[RPBE] Nb₄CN₄(001) slab (I4/m, no. 87), slab: large: E_ad of H using RPBE = -0.21 eV, OH adsorption energy (RPBE) = -0.73 eV, H adsorption energy minus OH adsorption energy (RPBE) = 0.52 eV
[RPBE] LaP₅ (lanthanum pentaphosphide) (P2₁/m, no. 11), (001)-oriented surface: E_ad of H using RPBE = 0.68 eV
[RPBE] Ba6RuO8 (I4/mmm), (001) surface, slab: large: E_ad of H using RPBE = -0.43 eV, CO adsorption energy (RPBE) = -0.73 eV, H adsorption energy minus CO adsorption energy (RPBE) = 0.30 eV
[RPBE] HfMoN (hafnium molybdenum nitride) (P4/nmm, no. 129), (001)-oriented surface, slab: large: E_ad of H using RPBE = 0.44 eV
[RPBE] Li-Tb-Ni compound LiTb₄Ni (F4̄3m, no. 216), (111)-oriented surface: E_ad of H using RPBE = -1.02 eV
[RPBE] YNi3P3 (I4/mmm), (001) surface: E_ad of H using RPBE = -0.24 eV
[RPBE] Ni6Ge3Sb (Pmc21), (010) surface: E_ad of H using RPBE = -0.32 eV, E_ad of S using RPBE = -0.87 eV, hydrogen adsorption energy minus sulfur adsorption energy calculated with the RPBE functional = 0.55 eV
[RPBE] D022 Mn₃Ge(001) slab, slab: large: E_ad of H using RPBE = -0.65 eV, E_ad of N using RPBE = -1.45 eV, hydrogen adsorption energy minus nitrogen adsorption energy calculated with the RPBE functional = 0.80 eV